DFT results

compound; space group; functional; remark; bulk ballistic conductance per area at 300 K (along [0001]) [×10¹⁵ S/m²]
Re; P63/mmc; PBEsol + non-self-consistent spin-orbit coupling on rescaled r²SCAN geometries; not checked against measurements; 0.994